Calculated properties

At the r2SCAN+rVV10 level, the reaction O-H* + SiMe3(OMe) → O-SiMe3* + MeOH (first ligand exchange) on hydroxylated (0001) surface of α-Al2O3 with a bridging OH density of 15.3 nm⁻² (periodic surface cell, 1.37 nm²) shows a length of the new Si-O bond in the product of 1.71 Å.
At the r2SCAN+rVV10 level, the reaction O-Si(OEt)3* + H2O → O-Si(OH)(OEt)2* + EtOH (co-reactant's ligand exchange; following O-H* + Si(OEt)4 → O-Si(OEt)3* + EtOH; the grafted Si is bonded to one O of the surface) on amorphous SiO2 surface bearing 4.1 OH groups per nm² (periodic surface cell, 1.45 nm²) (remark: one patch of a glass that a learned potential made) shows a length of the new Si-O bond in the product of 1.64 Å and a length of the new H-O bond in the product of 0.98 Å.
At the r2SCAN+rVV10 level, the etch step (*N)2SiF2 + HCOOH(g) → (*N)SiF2(OCHO) + *NH (HCOOH breaking the Si-N back bond; once the site has reacted with 1 HF; the site also has a dative bond to *NH2) on (0001)-oriented β-Si3N4 covered by NH2 and NH species at respective areal densities of 6.0 and 6.0 per nm² (supercell cross-section 1.50 nm²) (remark: other bonds change too) shows a length of the new Si-O bond in the product of 1.66 Å and a length of the new N-H bond in the product of 1.01 Å.
At the r2SCAN+rVV10 level, the reaction O-H* + Si(nPr)(OMe)3 → O-Si(nPr)(OMe)2* + MeOH (Si(nPr)(OMe)3 = trimethoxy(propyl)silane) on a-Ta2O5 with an OH site density of 4.7 sites/nm² (simulation cell cross-section 1.27 nm²) (remark: one patch of a glass that a learned potential made; other bonds change too; the slab has a lower form) shows a length of the new Si-O bond in the product of 1.62 Å.
At the r2SCAN+rVV10 level, the reaction O-H* + O-SiH3* → (O)2SiH2* + H2 (later ligand exchange; following O-H* + SiH3(NiPr2) → O-SiH3* + HNiPr2; the grafted Si is bonded to one O of the surface) on amorphous InGaZnO4 surface bearing 6.9 OH groups per nm² (periodic surface cell, 1.16 nm²) (remark: may be largely strain; one patch of a glass that a learned potential made) shows a length of the new Si-O bond in the product of 1.63 Å.
According to r2SCAN+rVV10, the etch step (*Si)2SiF2 + H2O2(g) → (*Si)SiF2(OH) + *Si(OH) (H2O2 breaking the Si-Si back bond; once the site has reacted with 1 HF) on Si(111) with one H on each top Si atom (1.15 nm^2 surface supercell) has a length of the new Si-O bond in the product (shorter of two) of 1.66 Å and a length of the new Si-O bond in the product (longer of two) of 1.71 Å.
According to r2SCAN+rVV10, the reaction O-H* + Si(nPr)Cl3 → O-Si(nPr)Cl2* + HCl (first ligand exchange) on hydroxylated m-HfO2(-111), OH_t = 2.3 nm⁻² and OH_br = 2.3 nm⁻² (t = terminal, br = bridging) (periodic surface cell, 1.31 nm²) has a length of the new Si-O bond in the product of 1.58 Å.